Computed values

Within LDA, Ba2CaB2S6 [C2/m, #12] (remark: doubtful: it includes the strain energy of another functional's geometry) is found to have an energy of formation of -1.49 eV per atom.
Within PBEsol, Ba3Mg2Cu2As4 [P-3m1] (remark: without LO-TO splitting) is found to have a top optical phonon of 281 cm⁻¹.
Within PBEsol, TiNb2VN4 [Pmm2] (remark: without LO-TO splitting) is found to have a top optical phonon of 693 cm⁻¹.
Within LDA, Cs3KRb2Au3Cl3 [Cm, #8] is found to have a calculated smallest direct gap of 2.622 eV.
Within PBEsol, SrIr2In2 [I4/mmm, #139] is found to have a lattice constant a of 4.474 Å, a lattice constant c of 11.02 Å, a density of 10.57 g/cm³ and a mean distance to the nearest neighbour of 2.731 Å.
Within PBEsol, BaLa2Se3 [P-3m1, #164] is found to have a lowest optical phonon at the zone centre (negative if imaginary) of 75.79 cm⁻¹.
CrRh4CuGa2 [P4/mmm, #123] (at 7.5 gigapascals) was studied in HSE06, where its density of states within about 0.4 eV of the Fermi level equals 0.255 states/eV per atom and its largest spin moment on one atom equals 2.958 μB.
Within GAM, HfSnS2Se2 [Cm, #8] (uniaxial [001] strain of -4.5%) is found to have a calculated band gap of 0.00 eV.
HgZnSSe [R3m] (-0.5% biaxial strain in the (0001) plane) was studied in PET-OMAD-S (machine-learned potential), where its lowest optical phonon at the zone centre (negative if imaginary) equals 21.07 cm⁻¹.
Within PBEsol, half-Heusler CuMgBi (at 3 gigapascals) is found to have a volume of 20.3 Å³ per atom.
K2Li2ThS4 [C2/m] was studied in DD-r²SCANH, where its calculated smallest direct gap equals 4.466 eV.
Si4C3Ge [I-42m, #121] (at 5 gigapascals) was studied in PBEsol+D3, where its calculated band gap equals 0.00 eV.
Within r2SCAN, HfNb2Si2C5 [R3m, #160] is found to have a lowest optical phonon at the zone centre (negative if imaginary) of 42.70 cm⁻¹.
Within LDA, SnGeSi2O8 [Cmmm, #65] is found to have a mean electron mass of 0.34 electron masses.
PbMgCd2Zn2Se6 [Cm, #8] was studied in PBEsol, where its bulk modulus equals 41 GPa.
AcZn2PN4 [I-42m, #121] (biaxial ε∥ = +2.25%, (100) plane) was studied in r2SCAN, where its volume equals 12.8 Å³ per atom.
Within PET-OMAD-S (machine-learned potential), K2LuTlI6 [R3, #146] (remark: without LO-TO splitting) is found to have a top optical phonon of 112 cm⁻¹.
Within r2SCAN, Pb2Sn2SSe3 [Pmm2, #25] (uniaxial [010] strain of -1.5%) (remark: without LO-TO splitting) is found to have a top optical phonon of 191 cm⁻¹.
InScZnO4 [R3m, #160] was studied in PBEsol, where its mean electron mass equals 0.26 electron masses.
SnGeMnTe4 [Cm, #8] was studied in r²SCAN+rVV10, where its density of states within about 0.4 eV of the Fermi level equals 0.360 states/eV per atom, its spin polarisation near the Fermi level equals 11.11 % and its largest spin moment on one atom equals 4.237 μB.
Within r2SCAN, Ir3Zn [I4/mmm, #139] is found to have a resistivity at 300 K of 9.4 μΩ cm.
Within HSE06, YScAg4 [C2/m, #12] is found to have a volume of 20.2 Å³ per atom.
MgZr2C [P63/mmc, #194] was studied in MACE-MPA-0 (machine-learned potential), where its lowest optical phonon at the zone centre (negative if imaginary) equals 31.82 cm⁻¹.
Within HSE06+BSE, MgZnO2 [P-3m1, #164] is found to have a refractive index at 589 nm with excitons of 1.957.